DFT-r2SCAN predicts that HgGa4P4S (R3m) has a density of 4.989 g/cm³, a mean distance to the nearest neighbour of 2.356 Å, a lattice constant a of 3.884 Å, a lattice constant c of 48.57 Å and a mean distance from the Hg site to its 4 nearest neighbours of 2.556 Å. DFT-r2SCAN gives LiTiRhPb (F-43m) a density of 9.424 g/cm³, a mean distance to the nearest neighbour of 2.754 Å, a lattice constant a of 6.360 Å and a mean distance from the Pb site to its 8 nearest neighbours of 2.754 Å. DFT-r2SCAN gives BaMg2SbBi (P3m1) a density of 5.146 g/cm³, a mean distance to the nearest neighbour of 3.041 Å, a lattice constant a of 4.832 Å, a lattice constant c of 8.246 Å and a mean distance from the Ba site to its 6 nearest neighbours of 3.557 Å. DFT-r2SCAN predicts that Li2TiN2 (P-3m1) has a density of 3.397 g/cm³, a mean distance to the nearest neighbour of 1.996 Å, a lattice constant a of 3.070 Å, a lattice constant c of 5.376 Å and a mean distance from the Ti site to its 6 nearest neighbours of 2.108 Å. DFT-r2SCAN predicts that Zr2Te (P63/mmc) has a density of 6.985 g/cm³, a mean distance to the nearest neighbour of 2.950 Å, a lattice constant a of 3.618 Å, a lattice constant c of 13.00 Å and a mean distance from the Te site to its 6 nearest neighbours of 2.950 Å. DFT-r2SCAN gives B1 baria (biaxially strained by -1.2% in the (001) plane) a density of 6.067 g/cm³, a mean distance to the nearest neighbour of 2.739 Å, a shortest distance from O to its first shell of neighbours of 2.739 Å, a longest distance from O to its first shell of neighbours of 2.797 Å and a strain normal to the (001) plane of 0.903 %. Experimentally, unstrained BaO (cubic, Fm-3m) has a density of 5.992 g/cm³ (single crystal, 298 K). DFT-r2SCAN gives Zr2CuZn (P4/mmm) a density of 7.266 g/cm³, a mean distance to the nearest neighbour of 2.839 Å, a lattice constant a of 3.250 Å, a lattice constant c of 6.736 Å and a mean distance from the Cu site to its 12 nearest neighbours of 2.969 Å. DFT-PBEsol gives FeNiPt8 (P2/m) a density of 19.36 g/cm³, a mean distance to the nearest neighbour of 2.639 Å, a lattice constant a of 4.727 Å, a lattice constant b of 2.737 Å, a lattice constant c of 11.21 Å and a β of the conventional cell of 97.96 °. DFT-r2SCAN predicts that Sc3CoAl3Sn2 (P-62m) has a density of 4.984 g/cm³, a mean distance to the nearest neighbour of 2.631 Å, a lattice constant a of 6.963 Å, a lattice constant c of 4.063 Å and a mean distance from the Sn site to its 9 nearest neighbours of 2.920 Å. DFT-r2SCAN predicts that ordered W0.625Mo0.375 (P4/mmm) has a density of 15.86 g/cm³, a mean distance to the nearest neighbour of 2.737 Å, a lattice constant a of 3.160 Å, a lattice constant c of 12.66 Å and a mean distance from the W site to its first shell of neighbours of 2.897 Å. DFT-r2SCAN predicts that BaCu2Sn (R-3m) has a density of 6.402 g/cm³, a mean distance to the nearest neighbour of 2.764 Å, a lattice constant a of 4.504 Å, a lattice constant c of 16.97 Å and a mean distance from the Cu site to its 10 nearest neighbours of 2.991 Å. DFT-PBEsol gives thallium mononitrate (TlNO3) (R3m) a density of 5.260 g/cm³, a mean distance to the nearest neighbour of 1.594 Å, a lattice constant a of 5.534 Å and a mean distance from the Tl site to its 9 nearest neighbours of 2.942 Å. As measured, TlNO3 (Pnma) has a density of 5.56 g/cm³ (294.6 K).